Calculated properties

Task: estimate the GW (G₀W₀@r2SCAN) result for In6P4SbAs [C222].
Answer: calculated direct band gap 0.717 eV

Q: What does HSE03 give for monoclinic ordered Sn0.5Si0.5O2 [Cc, monoclinic] ([001], [010] shear strain component = +4.5%)?
A: The calculated direct band gap is 4.776 eV.

Q: What does HSE06 hybrid DFT give for tetragonal SnC9Si2 [P-4m2, tetragonal] (remark: doubtful)?
A: The calculated direct band gap is 0.949 eV.

Task: estimate the B3LYP result for CdHg3MgSe5 [Imm2].
Answer: calculated direct band gap 0.928 eV and median energy of optical transitions 4.822 eV

Task: estimate the HSEsol result for a free-standing 2D crystal of indium trichloride (at the lattice parameters of InBr3).
Answer: calculated direct band gap 4.790 eV

Task: estimate the HSE06 hybrid DFT result for tetragonal bismuth oxytelluride [I4/mmm, tetragonal] (+0.5% uniaxial strain parallel to [110]).
Answer: calculated direct band gap 1.677 eV

Q: What does SOGGA11-X give for Tl2SnH5F [I4mm]?
A: The calculated direct band gap is 4.207 eV and the median energy of optical transitions is 8.088 eV.

Task: estimate the WC result for Mg3Hg2STe4 [R3m].
Answer: calculated direct band gap 0.511 eV